Simulation summary

Formula; System; Method; Remark; Relative energy with respect to the ferroelectric Pca2_1 film [meV per formula unit]
Ti-doped antipolar orthorhombic Pbca HfO₂ with 12.5% of the cation sites occupied by Ti; in-plane cell vectors of the polar phase's (001) plane scaled by 0% biaxial strain, own orientation of lowest energy, one special quasi-random Hf₂₈Ti₄O₆₄ cell; r²SCAN+rVV10; not checked against measurements; -12.5
polar orthorhombic (Pca21) Hf0.5Zr0.5O2 with Gd on 12.5% of the cation sites and compensating vacancies on 3.12% of the O sites; clamped to the polar phase's (001) plane at -2% biaxial strain, in its own lowest orientation, one quasi-random Hf14Zr14Gd4O62 cell; GGA-PBEsol; not checked against measurements; -23.0
yttrium-doped ZrO₂, monoclinic P21/c polymorph, 12.5% cation-site substitution, 3.12% of O sites vacant as compensation; in-plane cell vectors of the polar phase's (111) plane scaled by +2% biaxial strain, own orientation of lowest energy, one special quasi-random Zr₂₈Y₄O₆₂ cell; r²SCAN+rVV10; "not checked against measurements; the polar phase is strongly distorted; a more distorted form of the stress-free polar phase is lower"; -8.3
antipolar orthorhombic (Pbca) ZrO2 with Be on 3.12% of the cation sites and compensating vacancies on 1.56% of the O sites; clamped to the polar phase's (111) plane at 0% biaxial strain, in its own lowest orientation, one quasi-random Zr31BeO63 cell; HSE06 on r²SCAN+rVV10 geometries; not checked against measurements; -1.0
polar orthorhombic (Pca21) ZrO2 with Ga on 6.25% of the cation sites and compensating vacancies on 1.56% of the O sites; clamped to the polar phase's (111) plane at 0% biaxial strain, in its own lowest orientation, one quasi-random Zr30Ga2O63 cell; LDA; not checked against measurements; 0.0
tetragonal (P42/nmc) ZrO2 with Sr on 6.25% of the cation sites and compensating vacancies on 3.12% of the O sites; clamped to the polar phase's (001) plane at -2% biaxial strain, in its own lowest orientation, one quasi-random Zr30Sr2O62 cell; GGA-PBEsol; the same calculation in r2SCAN+rVV10 missed its lab check; -17.5
HfO₂:Y (Pca2₁, 12.5% cation-site substitution, 3.12% of O sites vacant for charge balance); in-plane cell vectors of the polar phase's (001) plane scaled by 0% biaxial strain, own orientation of lowest energy, one special quasi-random Hf₂₈Y₄O₆₂ cell; HSE06 on r²SCAN+rVV10 geometries; not checked against measurements; 0.0
polar orthorhombic (Pca21) ZrO₂; lattice-matched to the polar phase's (011) plane under 0% biaxial strain, in its own preferred orientation by energy; LDA; not checked against measurements; 0.0
ZrO₂:Nd (Pca2₁, 6.25% cation-site substitution, 1.56% of O sites vacant for charge balance); in-plane cell vectors of the polar phase's (111) plane scaled by 0% biaxial strain, own orientation of lowest energy, one special quasi-random Zr₃₀Nd₂O₆₃ cell; r²SCAN+rVV10; not checked against measurements; 0.0
antipolar orthorhombic (Pbca) Hf0.5Zr0.5O2 with Ce on 12.5% of the cation sites; clamped to the polar phase's (001) plane at 0% biaxial strain, in its own lowest orientation, one quasi-random Hf14Zr14Ce4O64 cell; HSE06 on r²SCAN+rVV10 geometries; not checked against measurements; 0.8
antipolar o-Hf₀.₅Zr₀.₅O₂ (Pbca) with 6.25% Sr cation substitution compensated by 3.12% vacancies on the O sublattice; in-plane cell vectors of the polar phase's (001) plane scaled by +2% biaxial strain, own orientation of lowest energy, one special quasi-random Hf₁₅Zr₁₅Sr₂O₆₂ cell; LDA; not checked against measurements; -38.1
antipolar o-HfO₂ (Pbca) with 12.5% Sc cation substitution compensated by 3.12% vacancies on the O sublattice; in-plane cell vectors of the polar phase's (111) plane scaled by 0% biaxial strain, own orientation of lowest energy, one special quasi-random Hf₂₈Sc₄O₆₂ cell; r²SCAN+rVV10; not checked against measurements; -9.8
antipolar orthorhombic (Pbca) HfO2 with Sc on 6.25% of the cation sites and compensating vacancies on 1.56% of the O sites; clamped to the polar phase's (001) plane at +2% biaxial strain, in its own lowest orientation, one quasi-random Hf30Sc2O63 cell; r²SCAN; not checked against measurements; -20.4
ZrO₂:Ba (Pca2₁, 6.25% cation-site substitution, 3.12% of O sites vacant for charge balance); in-plane cell vectors of the polar phase's (111) plane scaled by +2% biaxial strain, own orientation of lowest energy, one special quasi-random Zr₃₀Ba₂O₆₂ cell; r²SCAN+rVV10; "not checked against measurements; the polar phase is strongly distorted; the best-oriented polar phase is strongly distorted"; 0.0
Ce-doped m-ZrO₂ (P21/c), 6.25 cat% Ce; in-plane cell vectors of the polar phase's (001) plane scaled by +3% biaxial strain, own orientation of lowest energy, one special quasi-random Zr₃₀Ce₂O₆₄ cell; r²SCAN+rVV10; not checked against measurements; -82.9
polar o-HfO₂ with 12.5% of the cations replaced by Ce; in-plane cell vectors of the polar phase's (001) plane scaled by 0% biaxial strain, own orientation of lowest energy, one special quasi-random Hf₂₈Ce₄O₆₄ cell; GGA-PBEsol; not checked against measurements; 0.0